When the AgCd2AlO4(110) surface (I-42m) (AgAlO2 termination above O, from the bulk band edges) is calculated with r2SCAN meta-GGA, the electron affinity is 5.4 eV.
When the phosphorus nitride imide(001) surface (P212121) (H termination above N and P, from the bulk band edges) is calculated with r2SCAN meta-GGA, the electron affinity is 1.8 eV.
When the (0001) surface of MgHfO3 (R-3) (ending in Mg over 3 O, from the bulk band edges) is calculated with r2SCAN meta-GGA, the electron affinity is 0.4 eV.
We ran HSE06 hybrid DFT on the (11-1) surface of UH8C14O6 (C2/m) (ending in H (out of H2C2) over O, H, C, HC2 (out of H2C2) and C, from the bulk band edges) and found that its electron affinity is 4.4 eV.